DFT results

Zr0.5Mg0.5 [P6_3/mmc], random substitutional alloy
functional: r2SCAN meta-GGA
mean nearest-neighbour Zr–Zr distance: 3.15 angstrom
mean nearest-neighbor Zr–Mg bond distance: 3.20 angstrom
mean nearest-neighbour Mg–Mg distance: 3.16 angstrom

Ta1.5Ti0.5GaC [P63/mmc], random alloy
functional: r2SCAN meta-GGA
mean nearest-neighbor Ta–C bond distance: 2.17 angstrom
mean nearest-neighbor Ti–C bond distance: 2.13 angstrom

CdS0.75Se0.25 [P6_3mc], random substitutional alloy
functional: r2SCAN+rVV10
mean nearest-neighbor Cd–S bond distance: 2.54 angstrom
mean nearest-neighbor Cd–Se bond distance: 2.63 angstrom

Nb1.5Sb0.5O5 [C2/c], random alloy
functional: r2SCAN meta-GGA
mean nearest-neighbor Nb–O bond distance: 2.01 angstrom
mean nearest-neighbor Sb–O bond distance: 1.99 angstrom

NbN0.233S0.767 [P-6m2], random substitutional alloy
functional: r2SCAN meta-GGA
mean nearest-neighbor Nb–N bond distance: 2.35 angstrom
mean nearest-neighbor Nb–S bond distance: 2.51 angstrom

BP0.238As0.762O4 [I-4], random substitutional alloy
functional: r2SCAN meta-GGA
mean nearest-neighbor P–O bond distance: 1.53 angstrom
mean nearest-neighbor As–O bond distance: 1.68 angstrom

NbAs0.233P0.767 [I4_1md], random substitutional alloy
functional: r2SCAN meta-GGA
mean nearest-neighbor Nb–As bond distance: 2.60 angstrom
mean nearest-neighbor Nb–P bond distance: 2.55 angstrom

Cu2ZnSn0.5Ge0.5S4 [Pmn21], random alloy
functional: r2SCAN meta-GGA
mean nearest-neighbor Sn–S bond distance: 2.42 angstrom
mean nearest-neighbor Ge–S bond distance: 2.26 angstrom

V0.25Mg0.75B2 [P6/mmm], random substitutional alloy
functional: r2SCAN meta-GGA
mean nearest-neighbor V–B bond distance: 2.40 angstrom
mean nearest-neighbor Mg–B bond distance: 2.45 angstrom

Gd0.125Y0.875AlO3 [Pnma], random substitutional alloy
functional: r2SCAN meta-GGA
mean nearest-neighbor Gd–O bond distance: 2.43 angstrom
mean nearest-neighbor Y–O bond distance: 2.41 angstrom

WS0.5Se1.5 [P63/mmc], random alloy
functional: r2SCAN+rVV10
mean nearest-neighbor W–S bond distance: 2.41 angstrom
mean nearest-neighbor W–Se bond distance: 2.53 angstrom

GeSeS [I-42d], random substitutional alloy
functional: r2SCAN+rVV10
mean nearest-neighbor Ge–Se bond distance: 2.36 angstrom
mean nearest-neighbor Ge–S bond distance: 2.23 angstrom